Computed values

compound; space group; method; remark; ΔE_f [eV atom⁻¹]; expt.
ZrTiSiGe; P21/m; DFT (PBEsol); -; -0.8; -
rhombohedral CdHgSSe; R3m; PBE+D3; -; -0.5; -
hexagonal CsBa2; P63/mmc; DFT (PBE); doubtful: it includes the strain energy of another functional's geometry; 0.2; -
monoclinic P4SeS5; Cm; PBE+D3(BJ); -; -0.1; -
monoclinic ScTaO4; C2/c; DFT (r2SCAN); -; -3.4; -
monoclinic Al4P3As; Pm; DFT (r2SCAN); -; -0.7; -
tetragonal SrZrO3; I4/mcm; revPBE; -; -3.1; SrZrO3 (Pnma): formation enthalpy -1767.3 kJ/mol, or -3.6634 eV/atom (298 K)
monoclinic GeSi2C2Sn; Cm; PET-OMat-S (machine-learned potential); -; 0.3; -